Computed values

At the HSE06 level, Ge on Si's site next to a vacancy of N in beta-Si3N4 (P63/m) (charge 0, spin 1/2, on the N site with 3 Si at a mean 1.73 Å, about Cs symmetry) shows a net spin on all the Ge atoms of 0.09 electrons, a net spin on all the N atoms of 0.31 electrons and a net spin on all the Si atoms of 0.60 electrons.